Simulation summary

Task: estimate the vdW-DF3-opt2 result for Sb3Te2 in P-3m1.
Answer: magnetization M 0.0 μB per atom

Q: What does vdW-DF3-opt2 give for PbSe₂Tl in Pmmn, #59?
A: The magnetization M is 0.0 μB per atom.